Computed values

formula; symmetry; case; functional; remark; surface energy [J/m2]; measured
Ag; Fm-3m; (111) surface, 12.0 Å film; MACE-MPA-0 (machine-learned potential); -; 0.70; Ag (Fm-3m): mean surface energy 1.12 J/m² (at the melting point)
(11-20) TaMoCN surface; P-6m2, No. 187; 7.2 Å thick; PBEsol; -; 1.40; -
(11-20) LuScPt2Bi2 surface; R3m, No. 160; 9.3 Å thick; PET-OMAD-S (machine-learned potential); -; 1.08; -
PtPdGeSi; Pmc21; (010) surface, 18.3 Å film; PW91; doubtful: it includes the strain energy of another functional's geometry; 1.39; -
TaNbP2; Pc; (010) surface, 9.4 Å film; WC; doubtful: it includes the strain energy of another functional's geometry; 2.63; -
InAlSb2; R3m; (11-20) surface, 4.4 Å film; LDA; -; 0.51; -
(110) YPbPSe surface; P4/mmm, No. 123; 11.8 Å thick; PET-OMAD-S (machine-learned potential); -; 0.39; -
(001) tetragonal AgO surface; -; 4.6 Å thick; LAK; doubtful: it includes the strain energy of another functional's geometry; 1.00; -
(100) PtCu2 surface; P21/m, No. 11; 8.9 Å thick; PET-OMAD-S (machine-learned potential); -; 1.98; -
(001) TaNi3 surface; Pmmn, No. 59; 4.5 Å thick; EAM (force field); -; 2.69; -
(11-20) Sn2SSe surface; R-3m, No. 166; 6.2 Å thick; optB86b-vdW; doubtful: it includes the strain energy of another functional's geometry; 0.65; -
(11-20) ScInO3 surface; R3c, No. 161; 8.0 Å thick; LDA; -; 1.56; -